{"formula": "clean RuO₂(110)", "case": "reaction N2H4 → NHNH2* + H* (dissociative adsorption), periodic surface cell, 1.18 nm²", "xc": "r²SCAN+rVV10", "remark": "r2SCAN+rVV10's magnetism here may be an artefact", "ZPE correction to the activation barrier, relative to the adsorbed state [eV]": -0.16, "ΔZPE of the transition state relative to the separated reactants [eV]": -0.02, "zero-point vibrational energy (ZPVE) correction to the adsorption energy of the reactant before it reacts [eV]": 0.14, "ΔZPE of reaction (separated reactants → product) [eV]": 0.08}
{"formula": "ligand exchange [Hf(OH)₆]²⁻ + C₃H₆O₃ → [Hf(C₃H₄O₃)(OH)₄]²⁻ + 2 H₂O in water", "case": "ligand, in any protonation state: L-lactate", "xc": "r²SCAN-D4/SMD//B3LYP-D4 with no outer waters", "remark": "not checked against measurements, and ωB97M-V/SMD's mean absolute error on binding constants is 9.3 log units", "log K_eq at 25 °C": 14.5}
{"formula": "the transition state for diffusion of B into the W(110) surface", "case": "1.8 B atoms/nm², between its most stable site on the surface and that up to 2.15 Å deep", "xc": "rev-vdW-DF2", "maximum host-atom displacement [Å]": 0.65, "energy penalty for host lattice deformation [eV]": 3.22}
{"formula": "amorphous GeSe₂ network", "case": "one HF molecule, min.-energy site, 1 cell, d(center–nearest atom) = 2.86 Å in pristine glass, min. contact d(H···Se) = 2.14 Å", "xc": "PBE0-D3(BJ) on r²SCAN+rVV10 geometries", "remark": "not checked against measurements; a learned potential made the glass", "E(host + dissolved gas) − E(host) − E(free gas) [eV]": -0.52}
{"formula": "subsurface interstitial H under the Mo(100) surface", "case": "the most weakly bound atom of an adsorbed layer of 10.1 H atoms/nm² (8 per cell), with the others left on the surface, most stable site 2.15 to 4.3 Å deep", "xc": "rev-vdW-DF2", "remark": "this method missed its lab check on pure metals", "energy relative to the H adatom [eV]": 1.08}
{"formula": "4H-silicon carbide", "case": "Ca-for-C substitution, 4H phase, Ca displaced from the C h site on relaxation, +2 charge state, 1×10²⁰ defects per cm³, without scattering by free carriers, isotropic average", "xc": "PBEsol (partly with r²SCAN force constants) + T-matrix and Boltzmann transport", "remark": "the same calculation in r2SCAN missed its lab check on dopants that give free carriers; the defect's scattering is probably a little low; may not be converged in the phonon mesh; rough, as its electronic state depends on the k-points", "κ_lat at room temperature with the defect modeled as a pure force-constant perturbation [W/(m·K)]": 146}
{"formula": "alpha-quartz silica", "sg": "No. 154", "case": "Ge-for-Si substitution paired with a C-for-Si substitution, net spin moment: 1 μB for charge +1, 0 μB for charge 0", "xc": "HISS", "remark": "other motions may carry the capture; one vibration describes it poorly; the carrier changes its orbital on the way; from an extrapolated curve; such barriers missed their lab check, and real ones can be far lower", "nonradiative electron capture barrier in the Marcus approximation, charge state +1 before capture [eV]": 1.85}
{"formula": "m-hafnium oxide", "case": "Ba-for-Hf substitution, charge -1, spin 1/2, about C1 symmetry, nucleus: O with 1 O at 2.04 Å and 4 Hf at 2.12 to 2.75 Å, with the most spin", "xc": "PBEsol on HSE06 geometries", "remark": "this charge is never the stable one", "a_iso(¹⁷O) [MHz]": -62.2, "¹⁷O dipolar hyperfine coupling T (A∥ = a_iso + 2T) [MHz]": -75.0, "quadrupolar coupling constant χ of oxygen-17 [MHz]": -6.21, "site spin magnetisation (Voronoi-cell integration) [electrons]": 0.469}
{"formula": "indium gallium oxide (amorphous, 1 In per 5 Ga)", "case": "O atom (neighbours Ga at 1.83 Å (which has 4 O), Ga at 1.88 Å (4 O), Ga at 1.92 Å (4 O); 2.42 Å from the defect) at an O vacancy (charge +2; the missing O was bonded to 3 Ga; nearest metals Ga at 2.2 Å, Ga at 2.6 Å, Ga at 2.9 Å, Ga at 3.1 Å and Ga at 3.1 Å), broadening of 1 eV, energy axis shifted so the ZnO peak matches experiment", "xc": "LAK with a full core hole on r²SCAN geometries", "remark": "such values missed their lab check; a learned potential made the glass", "O K-edge XANES onset energy at σ = 0.25 Mb [eV]": 532.94, "spectral centroid E_c of the oxygen K-edge absorption in the range 528 to 548 eV [eV]": 538.68, "1st peak energy in O K-XANES (of 2 peaks) [eV]": 536.1, "O K-edge XAS peak position (peak 2 of 2) [eV]": 543.4}
{"formula": "aluminum nitride", "sg": "No. 216", "case": "shear plane (111), shear direction [112̄], remaining stresses zero", "xc": "r2SCAN", "remark": "this method missed its lab check", "τ_ideal (true shear stress, first peak) [GPa]": 13.2, "τ_ideal/G": 0.141}
{"formula": "amorphous Ga-Zn oxide (Ga:Zn = 1:2)", "case": "O atom (neighbours Zn at 1.93 Å (which has 4 O), Zn at 1.98 Å (4 O), Zn at 2.00 Å (4 O), Zn at 2.02 Å (4 O); 3.18 Å from the defect) at an O vacancy (charge +1; the missing O was bonded to 1 Ga and 2 Zn; nearest metals Ga at 1.6 Å, Zn at 1.9 Å, Zn at 2.1 Å, Ga at 2.9 Å and Zn at 3.4 Å)", "xc": "r2SCAN", "remark": "a learned potential made the glass; this form is never the stable one in HSE06", "site-projected s spin magnetisation (PAW sphere) [electrons]": 0.003, "p spin population ρ_p inside the atom's PAW sphere [electrons]": 0.046}
{"formula": "vanadium nitride", "sg": "No. 187", "case": "Na-for-vanadium substitution, Δμ_i ≤ 0 and vacancy E_f ≥ 0 as the only bounds on the rich limits, no limits from other compounds", "xc": "r2SCAN", "remark": "not checked against measurements; a structure wasn't relaxed in its final electronic state", "heat of solution of bulk sodium at the V-rich limit [eV]": 5.21, "heat of solution of bulk sodium at the N-rich limit [eV]": 2.50}
{"formula": "t-HfO₂ (space group P42/nmc) with 1.56% of the anion sites occupied by Se", "case": "Hf₃₂O₆₃Se periodic cell, no epitaxial constraint, relaxed lattice", "xc": "HSE06 on r²SCAN+rVV10 geometries", "remark": "not checked against measurements; the tetragonal cell is distorted, and is tetragonal only on average", "computed electronic band gap (counting any defect levels) [eV]": 4.90}
{"formula": "breaking of the germanium–germanium bond in GeH(GeH₃)(OH)-GeH₃ (a molecular model of germanium) by the OH⁻ anion with the N(CH₃)₄⁺ cation in water", "case": "3 additional explicit water molecules, 1 M preassociated etchant, associative pathway", "xc": "LC-ωPBE-D3(BJ)/SMD//B3LYP-D4", "remark": "this method missed its lab check; ωB97M-V's barriers for Ge and SiGe are far above those from measured etch rates", "Gibbs free energy of activation ΔG‡ at 25 °C for the greatest climb from the reactants or any previously reached minimum [kJ mol⁻¹]": 74.7, "base-10 logarithm of the per-bond Eyring rate in s⁻¹ at 25 °C and a pre-associated etchant concentration of 1 mol L⁻¹": -0.3}
{"formula": "gallium arsenide", "case": "Ni-for-Ga substitution, lowest-energy structure taken separately for each charge", "xc": "HSE06", "remark": "a charge isn't stable at this strain", "charge transition level ε(0/-1) relative to the VBM at +2% biaxial strain in the (001) plane, most favorable defect orientation [eV]": -0.071}
{"formula": "theta-alumina", "sg": "No. 12", "case": "Fe in an interstitial position, at the energy minimum of the migration path", "xc": "r2SCAN", "remark": "a rival form or path lies close; not checked against measurements", "relaxation volume in charge state +3 with the Fermi level at the valence band maximum [Å^3]": 16.4, "charge-state +3 relaxation volume, Fermi level pinned to the conduction band edge [Å^3]": 38.0}
{"formula": "TiN(111) capped by a complete NH layer occupying the next N layer's sites", "case": "reaction N-H* + AlMe2(OiPr) → N-AlMe(OiPr)* + CH4 (first ligand exchange), periodic surface cell, 0.93 nm²", "xc": "transition-state theory on r²SCAN+rVV10", "remark": "this method missed its lab check on barriers", "log₁₀ of the first-order rate constant for reaction from the adsorbed state, in s⁻¹, at 100 °C": 2.7, "log₁₀ of the first-order rate constant for reaction from the adsorbed state, in s⁻¹, at 200 °C": 4.8, "log₁₀ of the first-order rate constant for reaction from the adsorbed state, in s⁻¹, at 300 °C": 6.1, "log₁₀ of the first-order rate constant for reaction from the adsorbed state, in s⁻¹, at 400 °C": 7.1}
{"formula": "C₂H₂* on Rh(100)", "xc": "rev-vdW-DF2", "remark": "this method missed its lab check", "ΔE_ads (negative for stable adsorption) [eV]": -3.34, "formation energy relative to CH₄(g) and H₂(g) [eV]": 1.16}
{"formula": "dissociation of SiHF* into SiF* and H* on the Si-terminated HfSi(210) surface (lattice parameters b < c < a)", "xc": "rev-vdW-DF2", "remark": "this method missed its lab check", "activation energy from the adsorbed reactant [eV]": 0.54}
{"formula": "niobium trialuminide", "sg": "No. 139", "case": "Cl in an interstitial position, Cl at its most stable position, relative to Cl₂ gas", "xc": "PBEsol on rescaled r²SCAN geometries", "remark": "not checked against measurements", "solution energy E_sol excluding zero-point energy [eV]": 4.71, "E_sol incl. r2SCAN ZPE [eV]": 4.75}
{"formula": "clean NiAl(110) surface", "case": "ordered monolayer of C6H6O (R-OH → RO* + ½ H2, R = phenyl)", "xc": "r²SCAN+rVV10 on rev-vdW-DF2 geometries", "remark": "this kind of calculation missed its lab check", "surface density that minimises the energy per molecule, of the two values 3.46 and 4.33 [molecules/nm²]": 4.33}
{"formula": "m-zirconia", "case": "La-for-Zr substitution, net spin moment: 1 μB for charge 0, 0 μB for charge -1", "xc": "r²SCAN + one-dimensional multiphonon theory with HSE06 coupling", "remark": "the same atoms are lower as another defect; the host also self-traps holes; from an extrapolated curve; such values missed their lab check badly, and real capture can be far faster", "hole capture cross section by direct multiphonon emission at room temperature for the defect in charge state -1 [cm²]": 1.3e-15}
{"formula": "the second intermediate in the aqueous cleavage of the B-O bond of B(OH)2-OSi(OH)3 (a cluster model of borosilicate glass) by OH⁻", "case": "6 further explicit waters, etchant at 1 mol/L, associative path; at this point: adduct", "xc": "B3LYP-D4/C-PCM", "boron–oxygen separation along the bond to the leaving group [Å]": 1.489}
{"formula": "amorphous phase of In-Ga-Zn-O with 2:3:1 cation stoichiometry", "case": "Ga atom (bonded to 4 O at 1.80 to 1.86 Å) (the lower in coupling of 2 such), non-defective cell, melt-quench realization 7", "xc": "HSE06 on r²SCAN geometries", "remark": "such values missed their lab check; a learned potential made the glass", "⁷¹Ga quadrupolar coupling constant C_Q [MHz]": -9.4}